Calculated properties

r2SCAN predicts that substitutional B on the Si site (site 3 of 3) in Si3C (Imm2) (1 out of 24) has a DOS within ~0.4 eV of EF of 0.094 states/eV per atom.
MACE-MPA-0 (machine-learned potential) predicts that a neutral Si-on-Ge antisite defect (site 3 of 3) in GeSi2 (Cm) (Ge-rich case, periodic cell with 36 atoms) has a defect formation enthalpy ΔHf of -0.05 eV.
PBEsol predicts that ordered CoAs0.5Sb0.5 (Cm) has a DOS within ~0.4 eV of EF of 0.644 states/eV per atom.
PBEsol gives hcp Re(10-10) surface (11.9 Å thick) a mean nearest-neighbour (NN) spacing of 2.685 Å, a film thickness measured between the outermost atomic centers of 10.06 Å and a shortest interatomic contact of 2.642 Å.
PET-OMat-S (machine-learned potential) predicts that Ga3Ta(100) surface (I4/mmm) (3.8 Å thick) has a surface energy per unit area of 1.36 J/m^2.
PBE gives Bi substituting for Si in WSiC2 (P63mc) (12.5% Bi) an a-axis lattice constant of 3.142 Å, a c of 11.43 Å, an average distance from the impurity site to the 4 nearest atoms of 2.284 Å and an atomic volume change ΔΩ/Ω0 of 3.617 %.
PBEsol gives PtHfSi(010) surface (Pnma) (7.7 Å thick) an E_vac − EF of 4.64 eV.
PBE predicts that substitutional Se on the P site in ordered TaAs0.5P0.5 (Imm2) (11.1% Se doping) (remark: doubtful: the average over energy may be far from the value at the Fermi level itself, and can even change the other way) has a DOS within ~0.4 eV of EF of 0.216 states/eV per atom.